## BN (F-43m), 90° Shockley partial, Burgers vector 1/6⟨112⟩, line along ⟨110⟩, glide plane (111), lowest core structure found, dipole array with cores 12 Å apart
DFT (r2SCAN) results
remark: not checked against measurements
length of the shortest boron-nitrogen bond at the B core: 1.44 Å
max. B-N bond length, B core: 1.87 Å
length of the B-B bond at the B dislocation core: 1.77 Å